Simulation summary

1. CF adsorbate on the clean (111) surface of rhodium, adsorbed as the whole molecule, 1.01 per square nanometre: vdW-DF2 shortest bond from adsorbate C to surface Rh 2.01 Å